Computed values

- Sc2CuAl3 (P3m1, no. 156): r2SCAN+D3(BJ)-ATM formation energy from the elements -0.46 eV atom⁻¹
- Ba2ScBiNb2O9 (Cmmm, no. 65): revTPSS (remark: doubtful: it includes the strain energy of another functional's geometry) formation energy from the elements -2.57 eV atom⁻¹
- AgAuCl4 (C2/m, no. 12): PBEsol+D3(BJ) (remark: doubtful: it includes the strain energy of another functional's geometry) formation energy from the elements -0.37 eV atom⁻¹
- K6O2ClBr (Cmmm, no. 65): GGA-PBEsol formation energy from the elements -1.41 eV atom⁻¹
- AgCu2BiSe4 (I-42m, no. 121): GGA-PBEsol formation energy from the elements -0.11 eV atom⁻¹
- SnGe3STeSe2 (Amm2, no. 38): GGA-PBEsol (remark: doubtful: the cell's symmetry or starting geometry may have kept it from a lower structure) formation energy from the elements -0.24 eV atom⁻¹
- As2S2Se (R3m, no. 160): RPA@r2SCAN (remark: doubtful: it includes the strain energy of another functional's geometry) formation energy from the elements -0.12 eV atom⁻¹
- Ag7Pd2 (I4/mmm): GGA-PBEsol formation energy from the elements -0.03 eV atom⁻¹